Calculations on orthorhombic IrSi(010)/cubic ScF$_3$(110) with r²SCAN+rVV10 yield a shortest distance across of 1.68 Å and an interface dipole of -1.74 eV.
With r²SCAN+rVV10, we obtain for fcc Ag(110)/trigonal CaZn$_2$As$_2$(0001) a shortest distance across of 2.51 Å and an interface dipole of 0.119 eV.
Calculations on the (110) surface of Rb2Se2O7 (C2/c) with r²SCAN yield a surface energy of 0.2 J/m².
Calculations on P63/mmc Ta2GaC(0001) on R-3c Zr3O(0001) with r²SCAN+rVV10 yield a work of separation of 4.60 J/m², a shortest distance across of 2.80 Å and a contact potential of 0.636 eV.
Calculations on R-3m LiPb(11-20) on P-3m1 CaI2(0001) with r²SCAN+rVV10 with HSE06 band edges (remark: this method failed a lab check: a barrier's change between two metals on one substrate) yield an electron barrier of 0.899 eV and a hole barrier of 3.38 eV.
With r²SCAN+rVV10 with HSE06 band edges, we obtain for α-B$_6$O(01$\bar{1}$2) on top of 4H SiC(11$\bar{2}$0) a valence offset (film less substrate) of 0.0110 eV and a conduction offset (film less substrate) of -0.327 eV.
Calculations on monoclinic As$_2$Se$_3$(010)/chalcopyrite MgGeAs$_2$(001) with r²SCAN+rVV10 yield a work of separation of 0.650 J/m², a shortest distance across of 2.40 Å and an interface dipole of 0.321 eV.
With r²SCAN+rVV10 with HSE06 band edges, we obtain for Pm-3m KTaO3(100) on P4/nmm BaHfN2(001) a valence offset (film less substrate) of -3.30 eV and a conduction offset (film less substrate) of -2.01 eV.
Calculations on cubic GaAs(110)/β-BaCu$_4$S$_3$(011) with r²SCAN+rVV10 yield a work of separation of 0.715 J/m², a shortest distance across of 2.28 Å and an interface dipole of 0.628 eV.
With r²SCAN, we obtain for Y$_5$ZrN$_6$ (C2/m) a bulk modulus of 184 GPa.
Calculations on trigonal MgI$_2$(0001) on top of cubic BaSnO$_3$(100) with r²SCAN+rVV10 with HSE06 band edges yield a valence offset (film less substrate) of -0.0899 eV and a conduction offset (film less substrate) of 1.46 eV.
Calculations on the interface of Sn$_{0.125}$Si$_{0.875}$ with Ge$_{0.71875}$Si$_{0.28125}$ on Ge(001) with HSE06 + SOC yield an electron barrier from the first layer into the second of 0.374 eV and a theoretical second layer's gap of 0.774 eV.
Calculations on cubic AlAs(110)/tetragonal Cu$_2$S(100) with r²SCAN+rVV10 yield a work of separation of 0.754 J/m², a shortest distance across of 2.33 Å and an interface dipole of -0.0884 eV.
Calculations on β-Ga2O3/β-Al0.25Ga1.75O3 on β-Al0.25Ga1.75O3(001) with a dielectric-dependent hybrid + SOC (remark: this method failed a lab check: barrier for holes) yield a hole barrier from the first layer into the second of 0.0134 eV.
With r²SCAN+rVV10, we obtain for Ru(0001)/rock salt-type NaF(110) (remark: this method failed a lab check: a work of adhesion's change between two substrates) a work of separation of 0.600 J/m², a work of adhesion (at most twice the metal's surface energy) of 0.604 J/m² and a contact angle of 144 degrees.
With r²SCAN+rVV10, we obtain for C2/c Lu2SiO5(11-1) on Pnma Ca2Sn(100) a work of separation of 1.41 J/m², a shortest distance across of 2.22 Å and an interface dipole of -0.569 eV.
With r²SCAN+rVV10, we obtain for lanthanum bismuthide (LaBi) (Fm$\bar{3}$m) a density of 7.94 g/cm³, an energy above competing phases of -249 meV/atom, a cohesive energy of 4.69 eV/atom and a states at Fermi level of 0.08 per eV per atom.
Calculations on monoclinic NbAs$_2$(001)/rhombohedral SrCN$_2$(01$\bar{1}$2), lattice match 4 with r²SCAN+rVV10 yield a shortest distance across of 2.18 Å and an interface dipole of 2.08 eV.
With r²SCAN+rVV10, we obtain for R-3m Bi(01-15) on Fm-3m BaS(100) (remark: this method failed a lab check: work of separation) a work of separation of 0.326 J/m².
Calculations on K2Cd3F8 (R-3m) with HSE06 yield a theoretical least direct gap of 5.82 eV.
Calculations on monoclinic Pd$_5$B$_2$(100)/trigonal Ge$_2$Sb$_2$Te$_5$(0001) with r²SCAN+rVV10 yield a shortest distance across of 2.56 Å and an interface dipole of 0.00568 eV.
Calculations on amorphous Zr0.8La0.2O1.16N0.5 on 4H-SiC with dielectric-dependent PBE0 (remark: a learned potential made the glass) yield a theoretical insulator gap of 3.78 eV.
With r²SCAN+rVV10, we obtain for rhombohedral CuRhO$_2$(01$\bar{1}$2)/tetragonal SnO$_2$(101), lattice match 2 a work of separation of 1.68 J/m², a shortest distance across of 1.97 Å and an interface dipole of -1.20 eV.
Calculations on monolayer ZrNCl on Al(111) with r²SCAN+rVV10 yield a unrelaxed work of separation of 0.283 J/m², a spacing of 3.53 Å, a work function of the contact of 4.17 eV and a change of vacuum level on adding the sheet of 0.576 eV.
With r²SCAN+rVV10 with HSE06 band edges, we obtain for tetragonal LaOF(100) on top of monoclinic Cu$_2$GeSe$_3$(010) a valence offset (film less substrate) of -3.36 eV and a conduction offset (film less substrate) of 2.55 eV.
With r²SCAN, we obtain for Ti4GeN3 (P63/mmc) (remark: the crystal is unstable) an energy given off on taking up solid Al of 0.91 eV per Al atom.
With r²SCAN+rVV10, we obtain for cubic SrHg(110)/fcc Cu(111), lattice match 2 a work of separation of 2.02 J/m², a shortest distance across of 2.59 Å and a contact potential of -1.95 eV.
Calculations on C2/m Ni3Sn4(001) on I4/mmm Sr2TiO4(001) with r²SCAN+rVV10 with HSE06 band edges (remark: this method failed a lab check: a barrier's change between two metals on one substrate) yield an electron barrier of 0.366 eV and a hole barrier of 3.17 eV.
Calculations on rhombohedral LaAlO$_3$(01$\bar{1}$2)/stannite Ag$_2$ZnSnS$_4$(001) with r²SCAN+rVV10 yield a shortest distance across of 2.16 Å.
Calculations on fcc Pt(100)/tetragonal V$_3$B$_2$(201) with r²SCAN+rVV10 yield a work of separation of 5.55 J/m², a shortest distance across of 2.14 Å and a contact potential of 1.22 eV.
With r²SCAN+rVV10, we obtain for orthorhombic FeAl$_6$(001)/orthorhombic Bi$_2$O$_2$S(110) a shortest distance across of 1.76 Å and an interface dipole of 0.843 eV.
With r²SCAN with HSE06 band edges, we obtain for Pt on an InP(110) substrate (remark: this method failed a lab check: a barrier's change between two contacts on one III–V crystal; this method failed a lab check: a barrier's change between two nitrides or other such compounds on Si or Ge) an electron barrier of 0.452 eV and a hole barrier of 0.884 eV. Measurements on Pt on InP find a Schottky barrier for electrons of 0.52 eV ((110) face, 300 K, n-type, chemically etched surface, I-V) and a Schottky barrier for holes of 0.91 eV (p-type, in hydrogen atmosphere).